Simulation summary

rev-vdW-DF2 run on solid Al(C9H21Si2)3 (C9H21Si2 has SMILES C[Si](C)(C)C=C[CH-][Si](C)(C)C), 2 formula units per primitive cell of the P-1 molecular crystal (remark: this method missed its lab check on differences between like compounds; this functional's sublimation energies depend on the pseudopotentials) finished: static energy of sublimation ΔE_sub, phonons and molecular vibrations excluded = 167.3 kJ/mol, subl. enthalpy (298 K, ΔE_static − 2RT approximation) = 162.4 kJ/mol, energy required to separate the crystal into isolated molecules frozen at their crystal geometry = 180.4 kJ/mol, ΔE_relax (isolated molecule, crystal geometry → optimized geometry) = -13.1 kJ/mol